Task: estimate the ωB97M(2)//ωB97M-V result for the gas-phase reaction HfCpEt3 → HfCpHEt2 + C2H4 (remark: not checked against measurements; the saddle lies below the separated products).
Answer: activation enthalpy at 298 K (one step) 105.9 kJ/mol

Q: What does HSE06 give for amorphous gallium zinc oxide (Ga:Zn = 2:1 in atomic ratio) with interstitial hydrogen (number of atoms: 168, sample index: 7, Fermi level: CBM, reference: ½H2) (remark: a learned potential made the glass; not checked against measurements; includes a lasting rearrangement of the glass)?
A: The formation energy at the most stable site (charge -1, as a hydroxyl beside two trapped electrons) is -0.01 eV.

Q: What does r2SCAN+rVV10 give for the reaction Si-F + H2 → Si-H + HF of one molecule with one Si-F bond in fluorosilicate glass (SiOF) with 7% F (modelled as Si36F8O68) (lowest found in a search over such bonds) (remark: this method missed its lab check on reaction energies; the glass is a bond-switching model)?
A: The reaction energy (from the free gas and the empty glass, with the by-product removed to the gas, negative if favourable) is 1.44 eV.

Task: estimate the r2SCAN+rVV10 result for orthorhombic Pca2_1 ZrO2 with Al and Si on 12.5% and 6.25% of the cation sites and compensating V_O on 3.12% of the O sites (relaxed lattice parameters and positions (zero stress), one Zr26Al4Si2O62 SQS, no configurational averaging) (remark: the polar phase is strongly distorted).
Answer: mean Bader charge of Al 2.60 e, mean Bader charge of Zr 2.68 e, mean Bader charge of Si 3.30 e and mean Bader charge of O -1.40 e